Calculated properties

| Formula | System | Method | Remark | Result |
|---|---|---|---|---|
| Si-N bond breaking by H2O (H3PO4-assisted, aqueous, Si3N4 cluster model Si(NH2)F2-NHSiH3) | 3 additional explicit water molecules, 1 M etchant, associative mechanism | r2SCAN-D4/SMD//B3LYP-D4 | this method missed its lab check; in ωB97M-V/SMD it lies below a neighboring minimum, so is no barrier from that side | G(TS4) − G(separated reactants) for H transfer at 25 °C -65.6 kJ mol⁻¹; Gibbs energy of the seventh transition state relative to the separated reactants (H transfer, 25 °C) -64.6 kJ/mol |
| aq. H2O2 oxidation of GeF3-SnH3 (Ge-Sn bond, GeSn cluster model) | explicit solvation by 3 extra waters, 1 molar etchant, oxidation in more than one elementary step | ωB97M-V/C-PCM//B3LYP-D4 | this method missed its lab check | Gibbs energy of the fourth transition state relative to the separated reactants (Sn-O forms and Sn-O breaks, 25 °C) 47.5 kJ/mol; Gibbs energy of the fourth intermediate relative to the separated reactants (with the bond broken and nothing in its place, 25 °C) 39.4 kJ/mol; Gibbs energy of the fifth transition state relative to the separated reactants (Ge-O forms and O-O breaks, 25 °C) 91.3 kJ/mol; Gibbs free energy of the product complex relative to the separated reactants at 25 °C -365.4 kJ mol⁻¹ |